| Formula | Space group | Case | Functional | Result |
|---|---|---|---|---|
| 4H-Ge | - | uniaxial ε_[112̄0] = -2.4%, ε⊥ = 0 | r²SCAN | strain energy Es 6.577 meV atom⁻¹; uniaxial stress σ (positive in tension) -3.950 GPa |
| BeZn₃Te₄ | P4̄m2 | -2.4% (100) biaxial strain | GGA-PBEsol | strain energy Es 10.10 meV atom⁻¹; ⟨σ∥⟩ (tension positive) -2.586 GPa |